Simulation summary

DFT-r2SCAN gives CaMo₁₃P₉ in P-6m2 an average volume of calcium atoms by Bader partitioning of 11.7 Å^3, an average volume of molybdenum atoms by Bader partitioning of 14.2 Å^3 and an average volume of phosphorus atoms by Bader partitioning of 15.6 Å^3. DFT-r2SCAN gives FeRu6P4 in P-6m2 an average volume of iron atoms by Bader partitioning of 12.0 Å^3, an average volume of ruthenium atoms by Bader partitioning of 14.1 Å^3 and an average volume of phosphorus atoms by Bader partitioning of 12.7 Å^3.